Computed values

Formula & Symmetry & Case & Functional & Remark & Result \\
\hline
HCuTlSeO5 & P2_1/m, #11 & Al_Tl center, 1 out of 4 & BEEF-vdW & not the ground state & net spin moment of the cell 2 μB; largest spin moment on one atom 0.508 μB \\
low-pressure magnesium boron nitride & - & Nb_Mg center (3-fold site), 1 out of 24 & r2SCAN+rVV10 & doubtful: the moment doesn't fit the electron count, so bands are partly filled on this k-mesh & net spin moment of the cell 2 μB; largest spin moment on one atom 0.892 μB \\
Zn2Pb3S5 & Cm, #8 & Sb_S center (site 3 of 5), 1 out of 15 & WC & doubtful & net spin moment of the cell 0.263 μB; largest spin moment on one atom 0.034 μB \\
Al6C3N2 & R-3m, #166 & Co_Al center (next to 3 C), 1 out of 18 & r2SCAN+rVV10 & doubtful: the moment doesn't fit the electron count, so bands are partly filled on this k-mesh & net spin moment of the cell 1.625 μB; largest spin moment on one atom 1.366 μB \\
ScNbCo2Sb2 & Pmn21 & neutral Sc-on-Nb antisite, 24-atom cell & r²SCAN & doubtful: the moment doesn't fit the electron count, so bands are partly filled on this k-mesh & net spin moment of the cell 1.253 μB; largest spin moment on one atom 0.215 μB \\
LaH2Cl & - & V_Cl^{×} center in a sheet, simulation box of 72 atoms & r2SCAN+D3(BJ) & - & net spin moment of the cell 1 μB; largest spin moment on one atom 0.056 μB \\
zinc-blende GaAs & F-43m & Cu substituting for Ga, 1 in 16 & r²SCAN & doubtful: the moment doesn't fit the electron count, so bands are partly filled on this k-mesh & net spin moment of the cell 0.889 μB; largest spin moment on one atom 0.167 μB \\
karrooite (magnesium dititanate) & Cmcm, #63 & In_Mg center, 1 out of 6 & r2SCAN+rVV10 & - & net spin moment of the cell 1 μB; largest spin moment on one atom 0.077 μB \\
GaLiK2F6 & Fm-3m, #225 & Zn_Ga center, 1 out of 4 & SCAN & - & net spin moment of the cell 1 μB; largest spin moment on one atom 0.248 μB \\
Hg5O4Br2 & Ibam, #72 & Br_Hg^{×} center (site 3 of 3), simulation box of 44 atoms & BLYP+D3(BJ) & - & net spin moment of the cell 1 μB; largest spin moment on one atom 0.334 μB \\
wurtzite BeO & P63mc & Rh substituting for Be, 1 in 18 & TPSS & - & net spin moment of the cell 3 μB; largest spin moment on one atom 1.625 μB \\
GaFe7N2 & Fm-3m, #225 & V_N^{×} center, simulation box of 40 atoms & HSE & doubtful & net spin moment of the cell 78.27 μB \\
SnCrO2 & P6_3/mmc, #194 & Bi_Sn center, 1 out of 8 & HSE12s & - & net spin moment of the cell 23.8 μB; largest spin moment on one atom 2.698 μB \\
zirconium dioxide & P4_2/nmc, #137 & Au_Zr center, 1 out of 16 & GGA-PBEsol & - & net spin moment of the cell 1 μB; largest spin moment on one atom 0.329 μB \\
MgPb2SnTe4 & P2/m & Al substituting for Pb (site 1 of 2), 1 in 8 & LDA & doubtful & net spin moment of the cell 0.000 μB; largest spin moment on one atom 0.000 μB \\
orthorhombic copper zinc silicon sulfide & - & I_S center (site 1 of 3), 6.25% I-doped & r²SCAN & - & net spin moment of the cell 1 μB; largest spin moment on one atom 0.259 μB \\
Ni5Si & Pmmn, #59 & B_i^{×} center, simulation box of 24 atoms & r²SCAN & doubtful & net spin moment of the cell 2.753 μB \\
NiCoMg6O8 & P4/mmm, #123 & V_O^{×} center (next to 6 Mg), simulation box of 32 atoms & r²SCAN & doubtful: the moment doesn't fit the electron count, so bands are partly filled on this k-mesh & net spin moment of the cell 8.243 μB; largest spin moment on one atom 2.472 μB \\
GaCoV3Se8 & R3m, #160 & As_Se center (next to 1 Ga and 3 V), 1 out of 16 & r²SCAN & - & net spin moment of the cell 9.004 μB; largest spin moment on one atom 1.349 μB \\
YAG (YAG) & Ia-3d, #230 & Hf_Y center, 1 out of 12 & AM05 & - & net spin moment of the cell 0.992 μB; largest spin moment on one atom 0.440 μB \\
CoB2SnO6 & R-3, #148 & Bi_Sn center, 1 out of 4 & HLE17 & doubtful: the moment doesn't fit the electron count, so bands are partly filled on this k-mesh & net spin moment of the cell 11.59 μB; largest spin moment on one atom 2.695 μB \\
MnMg3N3 & Cmcm, #63 & V_N^{×} center (5-fold site), simulation box of 28 atoms & r2SCAN+rVV10 & - & net spin moment of the cell 1 μB; largest spin moment on one atom 2.890 μB \\
Mg2RaS3 & Immm, #71 & As_S center (6-fold site), 1 out of 27 & r2SCAN+D3(BJ)-ATM & - & net spin moment of the cell 1 μB; largest spin moment on one atom 0.438 μB \\
CdSrSbBr & R-3m, #166 & H_i^{×} center, simulation box of 32 atoms & optB88-vdW & - & net spin moment of the cell 0.916 μB; largest spin moment on one atom 0.242 μB \\
Co4VHf & F-43m, #216 & v_V^{×} center, simulation box of 24 atoms & GGA-PBEsol & doubtful & net spin moment of the cell 8.214 μB \\
benitoite-type BaSi4O9 & - & W_Si center (4-fold site), 1 out of 8 & GGA-PBEsol & - & net spin moment of the cell 2 μB; largest spin moment on one atom 0.903 μB \\
Sc5Y3N8 & C2/m, #12 & V_Sc^{×} center (site 1 of 3), simulation box of 32 atoms & r2SCAN+D3(BJ)-ATM & doubtful: the moment doesn't fit the electron count, so bands are partly filled on this k-mesh & net spin moment of the cell 2.8 μB; largest spin moment on one atom 0.465 μB \\
iron trigallide & P4_2/mnm, #136 & Hg_Ga center (3-fold site), 1 out of 24 & GGA-PBEsol & - & net spin moment of the cell 0.926 μB; largest spin moment on one atom 0.406 μB \\
VHf3CN3 & Amm2, #38 & v_V^{×} center, simulation box of 32 atoms & HSE & - & net spin moment of the cell 4.621 μB; largest spin moment on one atom 1.865 μB \\
anticotunnite lithium oxide & - & P_O center, 6.25% P-doped & v2-sregTM & - & net spin moment of the cell 0.998 μB; largest spin moment on one atom 0.310 μB \\
Sc2FePt & Fm-3m & Al substituting for Fe, 1 in 8 & HSE & doubtful & net spin moment of the cell 2.855 μB \\
Li4HF3 & Pm-3m, #221 & V_F^{×} center, simulation box of 32 atoms & GGA-PBEsol & - & net spin moment of the cell 1 μB; largest spin moment on one atom 0.017 μB \\